Simulation summary

Q: What does HISS give for ZnCoZr [Cmcm]?
A: The lowest optical phonon at the zone centre (negative if imaginary) is 127.2 cm⁻¹.

Q: What does PET-MAD-S 1.6 (machine-learned potential) give for AlGaIn₂Se₄ [C2]?
A: The lowest optical phonon at the zone centre (negative if imaginary) is 20.32 cm⁻¹.

Task: estimate the HSE06 result for Ga₅RuSc [P4/mmm].
Answer: lowest optical phonon at the zone centre (negative if imaginary) 93.14 cm⁻¹

Q: What does PET-OMat-S (machine-learned potential) give for Ni2CuZn [C2/m]?
A: The lowest optical phonon at the zone centre (negative if imaginary) is 129.5 cm⁻¹.

Task: estimate the PBEsol result for AlTiSc₂ [Fm3̄m].
Answer: lowest optical phonon at the zone centre (negative if imaginary) 170.3 cm⁻¹

Q: What does PBEsol give for Ti₆CSb [R3̄]?
A: The lowest optical phonon at the zone centre (negative if imaginary) is 88.26 cm⁻¹.

Q: What does SevenNet-0 (machine-learned potential) give for PdPtAuTa [I4̄m2]?
A: The lowest optical phonon at the zone centre (negative if imaginary) is 72.31 cm⁻¹.

Task: estimate the PBEsol result for sodium ozonide (NaO₃) [P2₁] (+0.5% axial strain in the [001] direction).
Answer: lowest optical phonon at the zone centre (negative if imaginary) 74.23 cm⁻¹

Q: What does LDA give for MnTiSb [P4/nmm]?
A: The lowest optical phonon at the zone centre (negative if imaginary) is 100.1 cm⁻¹.

Q: What does PBEsol give for Sc3AlN4 [I4/mmm] (at 2.5 GPa)?
A: The lowest optical phonon at the zone centre (negative if imaginary) is 117.9 cm⁻¹.

Q: What does SevenNet-l3i5 (machine-learned potential) give for PtPdAl2 [Fm-3m]?
A: The lowest optical phonon at the zone centre (negative if imaginary) is 89.99 cm⁻¹.

Task: estimate the HSE06 result for InFe₂Nb [Fm3̄m].
Answer: lowest optical phonon at the zone centre (negative if imaginary) 191.4 cm⁻¹

Task: estimate the r²SCAN+rVV10 result for In2SnF4 [I4/mmm].
Answer: lowest optical phonon at the zone centre (negative if imaginary) -51.16 cm⁻¹

Task: estimate the r²SCAN result for GaRhS [Pmn2₁].
Answer: lowest optical phonon at the zone centre (negative if imaginary) 86.63 cm⁻¹

Q: What does HSE06 give for PdY [Cmcm]?
A: The lowest optical phonon at the zone centre (negative if imaginary) is 91.09 cm⁻¹.

Task: estimate the PET-OMat-S (machine-learned potential) result for Hf₄N [Pm3̄m] (uniaxially strained by -2.25% along [001], zero transverse strain).
Answer: lowest optical phonon at the zone centre (negative if imaginary) 110.7 cm⁻¹

Q: What does HSE06 give for Zn₂HgTe₃ [Imm2]?
A: The lowest optical phonon at the zone centre (negative if imaginary) is 34.33 cm⁻¹.

Q: What does HSE06 give for VTlK₂Se₄ [I4̄2m] (+1% axial strain in the [001] direction)?
A: The lowest optical phonon at the zone centre (negative if imaginary) is 41.08 cm⁻¹.

When unstrained SrWO4 (scheelite, I41/a) is measured, the refractive index is 1.8678 (single crystal, at 808 nm, along c, minimum deviation prism).
Task: estimate the r²SCAN result for scheelite-type strontium tungstate (-1.6% axial strain in the [110] direction).
Answer: lowest optical phonon at the zone centre (negative if imaginary) 72.90 cm⁻¹, mean electronic relative permittivity 3.357 and long-wavelength refractive index (mean over directions) 1.832

Task: estimate the r²SCAN result for InRh₃Mg₂ [Cmmm] (-1.5% axial strain in the [100] direction).
Answer: lowest optical phonon at the zone centre (negative if imaginary) 88.45 cm⁻¹

Q: What does r²SCAN give for SiGe [P3m1]?
A: The lowest optical phonon at the zone centre (negative if imaginary) is 61.88 cm⁻¹.

Q: What does HSE06 give for CoNb₂ [I4/mcm]?
A: The lowest optical phonon at the zone centre (negative if imaginary) is 134.9 cm⁻¹.

Q: What does HSE06 give for A15 V3Ga [Pm-3n] (+1.8% shear strain between [110] and [001]) (remark: doubtful: the cells may differ in a second way, such as a distortion that only some of them made, so their differences needn't come from the stated change)?
A: The lowest optical phonon at the zone centre (negative if imaginary) is -147.3 cm⁻¹.

Q: What does PBEsol give for Nb₄AsP₃ [C2] (biaxial ε∥ = +0.75%, (001) plane)?
A: The lowest optical phonon at the zone centre (negative if imaginary) is 145.0 cm⁻¹.